First-principles data

WC gives I2 K1 Tl1 (#160) (+4.5% uniaxial deformation along [11-20]) a volume of 43 Å³ per atom.